Simulation summary

Formula  System  Method  Remark  Result
wurtzite AlN  Hf–Ti complex (Hf_Al–Ti_Al), charge -1, spin 3/2, about C1 symmetry, nucleus: Al with 4 N at 1.82 to 1.91 Å, 3.18 Å from the atom with the most spin  PBEsol on HSE06 geometries  the ground state is unsure  ²⁷Al quadrupolar coupling constant -4.16 MHz; local spin population from Voronoi analysis 0.014 electrons
sapphire (Al₂O₃)  Ca–N complex (Ca_Al–N_O), charge -1, spin 1/2, about C1 symmetry, nucleus: Al with 5 O at 1.87 to 1.99 Å and 1 N at 1.90 Å, 1.9 Å from the atom with the most spin  HSE06 hybrid DFT  -  ²⁷Al quadrupolar coupling constant -5.03 MHz; η 0.78; local spin population from Voronoi analysis 0.002 electrons; integrated s spin density inside the atomic PAW sphere -0.003 electrons; atomic p spin population ρp (PAW sphere) -0.004 electrons; d-projected spin magnetization within the atom's PAW sphere 0.002 electrons